formula  case  method  direction-averaged hole mass mh (harmonic mean) [m0]  elastic strain energy [meV/atom]  uniaxial membrane stress (negative in compression) [N/m]
tungsten telluride WTe2  sheet, uniaxially strained by +3% along a shortest lattice vector, transverse dimensions unchanged  DFT-PBEsol  0.394  8.598  2.541